Calculated properties

monoclinic HfO2 (space group P21/c), In on Hf's site next to Nb on Hf's site, charge -1, spin 1/2, about C1 symmetry, nucleus: Hf with 7 O at 2.03 to 2.25 Å, 3.42 Å from the atom with the most spin / hybrid DFT (HSE06) (remark: hardly checked against measurements for such a metal; the isotropic part lacks core polarization) / isotropic ¹⁷⁷Hf hyperfine coupling a 23.5 MHz / axial ¹⁷⁷Hf hyperfine coupling b (A∥ = a + 2b) 0.67 MHz
dried amorphous SiO2, with strained, exposed Si and 1.4 free OH per nm², C atom (bonded to H, 2 C and Zr; one of 5 alike) of intact adsorbed ZrCp(NMe2)3, coverage 0.69 per nm² / r²SCAN+rVV10 (remark: one small patch, and a learned potential made the glass; the surface is metastable, as it has a lower form; partly dissociated, with a bond stretched by over 18%; at best metastable, as a reacted form is lower) / bond length C-H 1.08 Å / shortest bond length C-C 1.41 Å / longest bond length C-C 1.42 Å / bond length C-Zr 2.55 Å / height above the adsorbate-free surface's top heavy atom 3.2 Å